Computed values

AmCl$_{3}$ (americium(III) chloride) [P6$_{3}$/m, hexagonal], neutral americium-site vacancy, supercell size: 24 atoms by DFT-PBEsol (remark: doubtful) -> D(E) averaged from about 0.4 eV below to about 0.4 eV above E$_{F}$ 1.342 states/eV per atom, spin polarization ratio near the Fermi energy 97.74 %
Hf$_{2}$BTe [R$\bar{3}$m, rhombohedral], neutral tellurium-on-boron antisite, supercell size: 28 atoms by MS-PBEl -> D(E) averaged from about 0.4 eV below to about 0.4 eV above E$_{F}$ 0.348 states/eV per atom
Sr2MgIr4Sb3 [P-4m2], Sn substituting for Sb (5-fold site), 1 in 12 by DFT-PBEsol -> D(E) averaged from about 0.4 eV below to about 0.4 eV above E$_{F}$ 0.497 states/eV per atom
SnTi$_{2}$Mg [P4/mmm, tetragonal], gold incorporated on the magnesium sublattice, on 1 of 8 sublattice sites by DFT-r2SCAN -> D(E) averaged from about 0.4 eV below to about 0.4 eV above E$_{F}$ 0.914 states/eV per atom
CaGe$_{2}$P$_{2}$ [R$\bar{3}$m, rhombohedral], neutral interstitial germanium, supercell size: 35 atoms by rVV10 -> D(E) averaged from about 0.4 eV below to about 0.4 eV above E$_{F}$ 0.176 states/eV per atom
RuCaB [P4/nmm, tetragonal], neutral ruthenium-site vacancy, supercell size: 24 atoms by rSCAN -> D(E) averaged from about 0.4 eV below to about 0.4 eV above E$_{F}$ 0.533 states/eV per atom
Pt$_{8}$AlMg$_{15}$ [Imm2, orthorhombic] by DFT-PBEsol -> D(E) averaged from about 0.4 eV below to about 0.4 eV above E$_{F}$ 0.327 states/eV per atom
W2V2S5Te3 [Pm], neutral S-on-W antisite (3-fold site), 24-atom cell by r2SCAN+D3(BJ) -> D(E) averaged from about 0.4 eV below to about 0.4 eV above E$_{F}$ 0.352 states/eV per atom
Cu$_{4}$Hf$_{3}$Si$_{4}$ [C2/m, monoclinic], neutral silicon-site vacancy (9-fold site), supercell size: 33 atoms by DFT-r2SCAN -> D(E) averaged from about 0.4 eV below to about 0.4 eV above E$_{F}$ 0.364 states/eV per atom
NiAs-type PtSn [P63/mmc] by DFT-PBEsol -> D(E) averaged from about 0.4 eV below to about 0.4 eV above E$_{F}$ 0.377 states/eV per atom
Co$_{5}$RhRu$_{2}$ [P3m1, trigonal] by HISS -> D(E) averaged from about 0.4 eV below to about 0.4 eV above E$_{F}$ 0.341 states/eV per atom, spin polarization ratio near the Fermi energy -22.62 %, largest local magnetic moment (spin contribution) 2.267 μ_B
rock-salt scandium monoselenide [Fm$\bar{3}$m, cubic] by PBEsol+SOC -> D(E) averaged from about 0.4 eV below to about 0.4 eV above E$_{F}$ 0.650 states/eV per atom